Calculated properties

At the AM05 level, B1 Hf1 (Fm-3m, no. 225) (at the lattice parameters of HfC) shows a density of states within about 0.2 eV of the Fermi level of 0.484 states/eV per atom and a mean Fermi velocity of 7.374 10⁵ m/s.